Simulation summary

GGA-PBEsol predicts that a (110) slab of germanium-IV (4.9 Å film, hydrogen-capped) has a surface energy referenced to the bulk and molecular H₂ of 0.373 J/m2.
rSCAN predicts that a (110) slab of zinc-blende Si₀.₅Ge₀.₅ (#216) (21.8 Å film, hydrogen-capped) (remark: doubtful: it includes the strain energy of another functional's geometry) has a surface energy referenced to the bulk and molecular H₂ of 0.215 J/m2.
DFT-LDA gives a (101̄0) slab of 4H-carborundum (#186) (8.0 Å film, hydrogen-capped) (remark: doubtful: it includes the strain energy of another functional's geometry) a surface energy referenced to the bulk and molecular H₂ of -0.154 J/m2.